LiGaS₂ (space group Pca2₁, no. 29) was studied in DFT-PBEsol, where its configurational energy (Pna21 ordering taken as zero) equals 88.81 meV atom⁻¹.
ZnSnN2 (space group Cm) was studied in DFT (LDA), where its configurational energy (Pna21 ordering taken as zero) equals 115.4 meV atom⁻¹.
CsAlSiO4 (space group Pnc2) was studied in DFT-r2SCAN (remark: doubtful: it includes the strain energy of another functional's geometry), where its configurational energy (Pna21 ordering taken as zero) equals 96.25 meV atom⁻¹.